We ran DFT-HSE06 on Na$_3$TeF in Pm-3m and found that its heat of formation is -1.75 eV per atom.